Calculated properties

| compound | symmetry | functional | result | experiment |
|---|---|---|---|---|
| Ti2VRh5 | Pbam | r2SCAN meta-GGA | mean interband ε″ (800–2500 nm) 45 | - |
| InS (indium sulfide) | Immm, orthorhombic | r2SCAN+rVV10 | E_hull 21 meV atom⁻¹; atomization energy per atom 3.55 eV per atom; density ρ 4.70 g/cc | InS (Pnnm): density = 5.18 g/cm³ |
| K₂CaNpF₈ (potassium calcium neptunium fluoride) | I-4m2, tetragonal | r2SCAN+U | magnetic moment 0.25 Bohr magnetons per atom | - |
| LaMn4As12 | Im-3 | r2SCAN meta-GGA | Bader partial charge averaged over La sites 1.55 e; Bader partial charge averaged over Mn sites 0.77 e; Bader partial charge averaged over As sites -0.39 e | - |
| AcGaIrO6 | P312 | r2SCAN meta-GGA | heat of formation -1.98 eV per atom | - |
| intermetallic Mg₆AuGa₅ | Cmmm, orthorhombic | r2SCAN meta-GGA | absorption cross section per unit volume of a small sphere in water from 400 to 700 nm 14 μm²/μm³; absorption cross section per unit volume of a small sphere in water from 700 to 1350 nm 0.56 μm²/μm³ | - |
| intermetallic Sc₃Zr₂Bi₃ | P6₃/mcm, hexagonal | r2SCAN meta-GGA | computed band gap 0.00 eV | - |
| KBe2AlF8 | R-3m | r2SCAN meta-GGA | computed smallest valence-to-conduction band separation at the same k-point 7.73 eV | - |
| intermetallic Sr₃Cu₄Al₂ | C2/m, monoclinic | r2SCAN meta-GGA | 3d-projected electron count per Cu site in the occupied bands 9.8; mean energy of the filled copper 3d states measured from the Fermi level -3.12 eV; 3p-projected electron count per Al site in the occupied bands 3.2; mean energy of the filled aluminum 3p states measured from the Fermi level -2.09 eV | - |
| CuMg₂IrO₆ (copper magnesium iridium oxide) | P2₁/c, monoclinic | r2SCAN+U | 3d-projected electron count per Cu site in the occupied bands 9.2; barycentre of the filled part of the Cu 3d band referenced to the valence band edge E_v -3.80 eV; 5d-projected electron count per Ir site in the occupied bands 6.1; barycentre of the filled part of the Ir 5d band referenced to the valence band edge E_v -5.02 eV; 2p-projected electron count per O site in the occupied bands 5.1; barycentre of the filled part of the O 2p band referenced to the valence band edge E_v -3.34 eV | - |
| SrCaZnSbAs | Cmc21 | r2SCAN+rVV10 | energy separation between the two highest valence bands 0.01 eV | - |
| intermetallic BaFe₂Ga₉ | P6/mmm, hexagonal | r2SCAN meta-GGA | ⟨V_Bader⟩(Ba) 26.3 Å3; ⟨V_Bader⟩(Fe) 13.3 Å3; ⟨V_Bader⟩(Ga) 17.8 Å3 | - |
| intermetallic CaY₂Pt₂ | P4/mbm, tetragonal | r2SCAN meta-GGA | interband contribution to ε_2 at 3 eV 10; interband contribution to ε_2 at 5 eV 7.1 | - |
| intermetallic CaPt₄Sn₁₂ | Im-3, cubic | r2SCAN meta-GGA | modulus of rigidity 14.1 GPa; Young's modulus of elasticity 40.2 GPa; Poisson coefficient 0.42; density ρ 8.79 g/cc; K 84.5 GPa; Ranganathan–Ostoja-Starzewski anisotropy index 3.8 | - |
| Na₃LuC₃O₉ | Ama2, orthorhombic | r2SCAN meta-GGA | ⟨V_Bader⟩(Na) 8.0 Å3; ⟨V_Bader⟩(Lu) 11.6 Å3; ⟨V_Bader⟩(C) 3.3 Å3; ⟨V_Bader⟩(O) 14.8 Å3 | - |
| CuZnPtO₄ (copper zinc platinum oxide) | Imma, orthorhombic | r2SCAN meta-GGA | C44 59.1 GPa; C55 47.2 GPa; C66 34.1 GPa | - |